Formula, Symmetry, Method, Remark, Lowest zone-center optical phonon frequency (negative if imaginary) [cm^-1]
La4SiSbSe2, Imma, SevenNet-0 (machine-learned potential), -, 44.72
intermetallic HfPdNiAl, No. 216, DFT-PBEsol, -, 92.28
intermetallic ScCo5, No. 191, MACE-MPA-0 (machine-learned potential), -, 84.00
Cr3Au5, Cmmm, PET-OMat-S (machine-learned potential), not the ground state, 51.74